First-principles data

r2SCAN run on GaHf2N (space group R-3m), (10-11)-oriented surface, outermost layer half a plane of N, subsurface Hf finished: WF = 4.16 eV
r2SCAN run on Ti5MgO10 (space group P2_1/m), (001)-oriented surface, outermost layer 2 O, subsurface O finished: WF = 3.47 eV
r2SCAN run on GaFeCo2 (space group Fm-3m), (111)-oriented surface, outermost layer half a plane of Co, subsurface Fe finished: WF = 4.09 eV
r2SCAN run on ordered Sr0.25Ca0.75Al2 (space group R3m), (0001)-oriented surface, outermost layer half a plane of Al, subsurface Ca and 3 Al finished: WF = 2.81 eV
r2SCAN run on Cu4CaP3 (space group P4/mmm), (100)-oriented surface, outermost layer CaCu2P, subsurface Cu2P2 finished: WF = 3.49 eV
r2SCAN run on Zn2AuPtMg2Sc2 (space group P-4m2), (112)-oriented surface, outermost layer Zn2AuPtMg2Sc2, subsurface Zn2AuPtMg2Sc2 finished: WF = 3.86 eV
r2SCAN run on OsZrGe (space group P-62m), (11-21)-oriented surface, outermost layer 2 Ge, subsurface 2 Zr finished: WF = 4.20 eV
r2SCAN run on NiGdP (space group P6_3/mmc), (10-14)-oriented surface, outermost layer NiP, subsurface 2 Gd finished: WF = 3.59 eV
r2SCAN run on GaPdY (space group Pnma), (001)-oriented surface, outermost layer Ga, subsurface Pd finished: WF = 4.09 eV
r2SCAN run on VW2Mo5 (space group I4/mmm), (100) surface, ending in half a plane of Mo over VW2Mo finished: WF = 3.57 eV
r2SCAN run on ZrHfN (space group P3m1), (10-10)-oriented surface, outermost layer half a plane of Zr, subsurface N finished: WF = 3.74 eV
r2SCAN run on Cu3Mn (space group Pm-3m), (111)-oriented surface, outermost layer Cu3Mn, subsurface Cu3Mn finished: WF = 4.57 eV
r2SCAN run on CaCu5-type Cu5Y, (10-11)-oriented surface, outermost layer half a plane of Cu, subsurface Cu and Cu finished: WF = 4.24 eV
r2SCAN run on Ag2O2F3 (space group P-1), (001)-oriented surface, outermost layer O, subsurface O finished: WF = 6.17 eV
r2SCAN run on Ti5C4O (space group R-3m), (10-11) surface, ending in Ti over C, Ti, O and C finished: WF = 3.66 eV
r2SCAN run on TbRh2B2C (space group I4/mmm), (112) surface, ending in B over TbRh2C finished: WF = 4.26 eV
r2SCAN run on CaRu2GeC (space group Cmcm), (001) surface, ending in CaGe over Ru finished: WF = 3.05 eV
r2SCAN run on L12 Al3Hf (space group Pm-3m), (111)-oriented surface, outermost layer Al3Hf, subsurface Al3Hf finished: WF = 4.40 eV
r2SCAN run on GaCuRhCa2 (space group Imm2), (110)-oriented surface, outermost layer Ca, subsurface RhCu finished: WF = 2.48 eV
r2SCAN run on NbMnP (space group Pnma), (100) surface, ending in half a plane of P over P finished: WF = 4.85 eV
r2SCAN+rVV10 run on simple cubic Bi, (110)-oriented surface, outermost layer Bi, subsurface Bi finished: WF = 4.12 eV [lab value: Bi (α-As type, R-3m): work function 4.3 eV]
r2SCAN run on Ga3Rh (space group P4_2/mnm), (001)-oriented surface, outermost layer 1.5 Ga (out of 2 Ga), subsurface RhGa finished: WF = 4.27 eV
r2SCAN run on SnAgLu (space group P-62m), (10-10)-oriented surface, outermost layer Sn, subsurface Lu finished: WF = 4.40 eV
r2SCAN run on Co6GaAl5 (space group Cmmm), (021) surface, ending in half a plane of Co over Al, Co, Al, Co, Al, Co, Al, Co and Al finished: WF = 4.38 eV